DFT results

When rhombohedral Na1 S1 Se1 Y1 [R3m] (+4.5% shear deformation between [0001] and [1-100]) is calculated with PBEsol, the median energy of the optical transitions is 5.555 eV, the energy relative to the unstrained cell is 3.939 meV/atom and the shear stress is 1.224 GPa.